crystal & space group & system & theory & remark & result \\
\hline
Zr2AuCu & I4/mmm & - & GGA-PBEsol & doubtful & direction-averaged Drude plasma frequency 6.566 eV; bare in-plane plasma frequency ω_p,ab 6.889 eV \\
ordered YTa0.5Nb0.5Si & #115 & - & GGA-PBEsol & - & direction-averaged Drude plasma frequency 3.272 eV; bare in-plane plasma frequency ω_p,ab 3.178 eV; intraband plasma frequency ω_p (E ∥ c) 3.453 eV; orientationally averaged ρλ figure of merit 13.70 10⁻¹⁶ Ω m²; in-plane ρλ product 13.56 10⁻¹⁶ Ω m²; ρ × λ parallel to the c axis 13.99 10⁻¹⁶ Ω m² \\
CuLaP & #194 & keeping the LaRhP lattice & GGA-PBEsol & - & direction-averaged Drude plasma frequency 3.371 eV; bare in-plane plasma frequency ω_p,ab 3.782 eV; intraband plasma frequency ω_p (E ∥ c) 2.343 eV; orientationally averaged ρλ figure of merit 13.58 10⁻¹⁶ Ω m²; in-plane ρλ product 11.50 10⁻¹⁶ Ω m²; ρ × λ parallel to the c axis 21.30 10⁻¹⁶ Ω m² \\
ordered LaCuGe0.5Sn0.5 & #187 & - & GGA-PBEsol & doubtful & direction-averaged Drude plasma frequency 2.310 eV; intraband plasma frequency ω_p (E ∥ c) 1.259 eV; orientationally averaged ρλ figure of merit 43.62 10⁻¹⁶ Ω m²; ρ × λ parallel to the c axis 94.84 10⁻¹⁶ Ω m² \\
IrScLa & #129 & - & GGA-PBEsol & - & direction-averaged Drude plasma frequency 4.338 eV; bare in-plane plasma frequency ω_p,ab 3.838 eV; intraband plasma frequency ω_p (E ∥ c) 5.197 eV; orientationally averaged ρλ figure of merit 10.43 10⁻¹⁶ Ω m²; in-plane ρλ product 12.33 10⁻¹⁶ Ω m²; ρ × λ parallel to the c axis 7.975 10⁻¹⁶ Ω m² \\
Pt2IrW3 & #123 & - & r²SCAN & - & direction-averaged Drude plasma frequency 5.703 eV; bare in-plane plasma frequency ω_p,ab 6.418 eV; intraband plasma frequency ω_p (E ∥ c) 3.897 eV; orientationally averaged ρλ figure of merit 9.098 10⁻¹⁶ Ω m²; in-plane ρλ product 7.386 10⁻¹⁶ Ω m²; ρ × λ parallel to the c axis 16.96 10⁻¹⁶ Ω m² \\
Au4SrSb & #216 & - & r²SCAN & - & direction-averaged Drude plasma frequency 3.554 eV; orientationally averaged ρλ figure of merit 21.99 10⁻¹⁶ Ω m²; Poisson's ratio (Hill) 0.405; polycrystalline longitudinal elastic wave velocity v_l 3.095 km/s; polycrystalline transverse sound velocity 1.239 km/s; Θ_D (elastic) 149.9 K \\
CuPd5 & #189 & - & r²SCAN & - & direction-averaged Drude plasma frequency 3.901 eV; bare in-plane plasma frequency ω_p,ab 4.032 eV; intraband plasma frequency ω_p (E ∥ c) 3.625 eV; orientationally averaged ρλ figure of merit 8.165 10⁻¹⁶ Ω m²; in-plane ρλ product 7.971 10⁻¹⁶ Ω m²; ρ × λ parallel to the c axis 8.582 10⁻¹⁶ Ω m² \\
MgSn2 & R32 & on the lattice of MgIn2 & r²SCAN & - & direction-averaged Drude plasma frequency 7.943 eV; bare in-plane plasma frequency ω_p,ab 8.511 eV; orientationally averaged ρλ figure of merit 9.263 10⁻¹⁶ Ω m²; in-plane ρλ product 8.579 10⁻¹⁶ Ω m² \\
GaRh2Ti & #139 & - & GGA-PBEsol & doubtful & direction-averaged Drude plasma frequency 4.508 eV; bare in-plane plasma frequency ω_p,ab 1.558 eV; in-plane ρλ product 116.6 10⁻¹⁶ Ω m² \\
Mg4IrCu & I422 & - & r²SCAN & doubtful & direction-averaged Drude plasma frequency 2.565 eV; bare in-plane plasma frequency ω_p,ab 2.525 eV \\
ZnIr2Zr & #225 & keeping the ZrCu2Zn lattice & GGA-PBEsol & doubtful: two programs disagree under PBEsol & direction-averaged Drude plasma frequency 2.240 eV \\
ordered In0.5Al0.5Zn & #123 & - & r²SCAN & - & direction-averaged Drude plasma frequency 10.76 eV; bare in-plane plasma frequency ω_p,ab 11.32 eV; intraband plasma frequency ω_p (E ∥ c) 9.529 eV; orientationally averaged ρλ figure of merit 6.896 10⁻¹⁶ Ω m²; in-plane ρλ product 6.228 10⁻¹⁶ Ω m²; ρ × λ parallel to the c axis 8.776 10⁻¹⁶ Ω m² \\
AlCaLa2 & #123 & - & GGA-PBEsol & doubtful: two programs disagree under PBEsol & direction-averaged Drude plasma frequency 3.311 eV; intraband plasma frequency ω_p (E ∥ c) 3.587 eV \\
ScHfAuZn & P4mm & - & r²SCAN & - & direction-averaged Drude plasma frequency 3.609 eV; bare in-plane plasma frequency ω_p,ab 3.849 eV; intraband plasma frequency ω_p (E ∥ c) 3.073 eV; orientationally averaged ρλ figure of merit 13.81 10⁻¹⁶ Ω m²; in-plane ρλ product 12.43 10⁻¹⁶ Ω m²; ρ × λ parallel to the c axis 17.75 10⁻¹⁶ Ω m² \\
ScPt2Ag & P4/mmm & - & r²SCAN & - & direction-averaged Drude plasma frequency 4.471 eV; bare in-plane plasma frequency ω_p,ab 4.601 eV; intraband plasma frequency ω_p (E ∥ c) 4.201 eV; orientationally averaged ρλ figure of merit 16.18 10⁻¹⁶ Ω m²; in-plane ρλ product 16.56 10⁻¹⁶ Ω m²; ρ × λ parallel to the c axis 15.47 10⁻¹⁶ Ω m² \\
Al2CuPtAg2 & #5 & - & r²SCAN & doubtful: the cells may differ in a second way, such as a distortion that only some of them made, so their differences needn't come from the stated change & direction-averaged Drude plasma frequency 5.459 eV; orientationally averaged ρλ figure of merit 13.14 10⁻¹⁶ Ω m² \\
AuSr3N & #221 & - & GGA-PBEsol & - & direction-averaged Drude plasma frequency 3.102 eV; orientationally averaged ρλ figure of merit 24.63 10⁻¹⁶ Ω m²; Poisson's ratio (Hill) 0.254; polycrystalline longitudinal elastic wave velocity v_l 3.719 km/s; polycrystalline transverse sound velocity 2.135 km/s; Θ_D (elastic) 236.3 K \\
ordered Cd1.5Zn0.5Au & #123 & - & GGA-PBEsol & - & direction-averaged Drude plasma frequency 7.678 eV; bare in-plane plasma frequency ω_p,ab 7.938 eV; intraband plasma frequency ω_p (E ∥ c) 7.131 eV; orientationally averaged ρλ figure of merit 10.86 10⁻¹⁶ Ω m²; in-plane ρλ product 10.21 10⁻¹⁶ Ω m²; ρ × λ parallel to the c axis 12.42 10⁻¹⁶ Ω m² \\
Sn3Ga2Ba & #191 & - & r²SCAN & - & direction-averaged Drude plasma frequency 6.177 eV; bare in-plane plasma frequency ω_p,ab 4.652 eV; intraband plasma frequency ω_p (E ∥ c) 8.436 eV; orientationally averaged ρλ figure of merit 13.76 10⁻¹⁶ Ω m²; in-plane ρλ product 20.55 10⁻¹⁶ Ω m²; ρ × λ parallel to the c axis 8.282 10⁻¹⁶ Ω m² \\
GaZn2Cd & #123 & - & GGA-PBEsol & - & direction-averaged Drude plasma frequency 9.007 eV; bare in-plane plasma frequency ω_p,ab 9.932 eV; intraband plasma frequency ω_p (E ∥ c) 6.787 eV; orientationally averaged ρλ figure of merit 8.502 10⁻¹⁶ Ω m²; in-plane ρλ product 7.284 10⁻¹⁶ Ω m²; ρ × λ parallel to the c axis 12.78 10⁻¹⁶ Ω m² \\
Al4ZnGa & P4/mmm & - & r²SCAN & - & direction-averaged Drude plasma frequency 10.81 eV; bare in-plane plasma frequency ω_p,ab 11.26 eV; intraband plasma frequency ω_p (E ∥ c) 9.843 eV; orientationally averaged ρλ figure of merit 6.549 10⁻¹⁶ Ω m²; in-plane ρλ product 6.090 10⁻¹⁶ Ω m²; ρ × λ parallel to the c axis 7.709 10⁻¹⁶ Ω m² \\
Ti4O & Pm-3m & - & GGA-PBEsol & - & direction-averaged Drude plasma frequency 4.156 eV; orientationally averaged ρλ figure of merit 10.13 10⁻¹⁶ Ω m²; Poisson's ratio (Hill) 0.271; polycrystalline longitudinal elastic wave velocity v_l 7.510 km/s; polycrystalline transverse sound velocity 4.208 km/s; Θ_D (elastic) 580.4 K \\
CaSn2 & Fd-3m & - & GGA-PBEsol & - & direction-averaged Drude plasma frequency 4.290 eV; orientationally averaged ρλ figure of merit 25.50 10⁻¹⁶ Ω m² \\